r2SCAN run on barium aluminum silicide Ba3Al2Si2 [Immm], (100) plane strained biaxially by -1.5% finished: average DOS within approximately ±0.2 eV of the Fermi level = 0.400 states/eV per atom, ΔE vs. the undeformed cell = 4.082 meV/atom, mean in-plane stress (negative in compression) = -1.355 GPa
r2SCAN run on WSSe, two-dimensional crystal, biaxial in-plane strain ε = +0.8% finished: lowest ω_opt(Γ) (< 0 if imaginary) = 201.8 1/cm
PET-OMat-S (machine-learned potential) run on tantalum niobium molybdenum carbide TaNb3Mo2C3 [P3m1] finished: bulk elastic modulus = 231 GPa
PBE0@PBE run on gallium aluminum arsenide Ga2Al5As7 [C2] finished: calculated Eg = 2.71 eV
PW91 run on zirconium niobium nitride Zr2NbN3 [Immm] finished: calculated Eg = 0.00 eV
PBEsol run on K2La2SiC3O12 [Pm], (001) plane strained biaxially by +1.5% finished: lattice parameter a = 6.429 Å, lattice parameter b = 5.371 Å, c-axis length = 8.129 Å, density ρ = 3.621 g cm⁻³, average nearest-neighbor distance = 1.605 Å, shortest C–neighbor distance in the first coordination shell = 1.270 Å
PBEsol run on SnSi3O8 [C2] finished: atomic volume = 15.6 A^3/atom
SevenNet-l3i5 (machine-learned potential) run on gold copper vanadium selenide AuCuV2Se4 [P-6m2], 15 GPa finished: atomic volume = 16.1 A^3/atom
PBEsol run on Ag3Cu3Sn2 intermetallic [Pm] finished: atomic volume = 16.1 A^3/atom
PW91 run on Cu3AsSe4 [I-42m], +3% uniaxial deformation along [100], cell otherwise fixed finished: average DOS within approximately ±0.2 eV of the Fermi level = 0.382 states/eV per atom
revPBE run on Ga2AlBi3 [I-4m2] (remark: doubtful) finished: average DOS within approximately ±0.2 eV of the Fermi level = 0.076 states/eV per atom
vdW-DF run on magnesium hafnium titanium oxide MgHfTiO5 [Amm2], under uniaxial strain of -3.6% in the [001] direction finished: calculated minimum direct energy gap = 3.286 eV